Simulation summary

Formula & Functional & Remark & Result \\
\hline
iridium oxide (110) with a magnesium oxide (100) overlayer & r²SCAN+rVV10 & this method missed its lab check & bulk static ε_r of the film material along the surface normal 9.38; surface-normal component of the film material's bulk electronic dielectric tensor 3.01 \\
Pnnm FeAs2(010) on Fdd2 Ag2O3(010) & r²SCAN+rVV10 & - & work per unit area to separate the interface into two free surfaces 4.41 J m-2; closest atomic contact across the interface 1.67 Å; interfacial dipole -1.16 eV \\